DFT results

Ba2Li3NaAs3 [P-62m]; r²SCAN+rVV10; optical transmission window width above the lowest-energy plasmon 0.35 eV; width of the photon-energy interval showing hyperbolic behaviour 0.50 eV; chroma C* 8; lightness L* 60; a* -1; b* component in CIE L*a*b* color space -8
ThCr2Si2-type Ni2KSe2 [I4/mmm]; r2SCAN meta-GGA; optical transmission window width above the lowest-energy plasmon 0.71 eV; width of the photon-energy interval showing hyperbolic behaviour 0.25 eV; chroma C* 14; lightness L* 64; a* -13; b* component in CIE L*a*b* color space -4